Calculated properties

crystal, system, theory, remark, Ti 2p3/2 core-electron binding energy (CEBE) from EF on a scale anchored to one measured line [eV]
"bare, unpassivated (001) surface of the C54 polymorph of TiSi2", "surface Ti atom (bonded to H and 8 Si, and to C of the adsorbate; 0.1 Å above the adsorbate-free surface's top heavy atom) beside intact adsorbed InMe3, adsorbed at an areal density of 0.64/nm²", PBEsol ΔSCF on r2SCAN+rVV10 geometries, "its lab check passed, but had no case like this; the thin slab distorts; the surface is metastable, as it has a lower form; its calibration, in a metal, may not carry over; at best metastable, as a reacted form is lower", 454.08
bare TiN(100), "surface Ti atom (bonded to 5 N, and to F of the adsorbate; level with the adsorbate-free surface's top heavy atom; one of 4 alike) beside intact adsorbed MoF6, coverage 0.86 per nm²", RPBE ΔSCF on r2SCAN+rVV10 geometries, "its lab check passed, but had no case like this; its calibration, in a metal, may not carry over", 454.95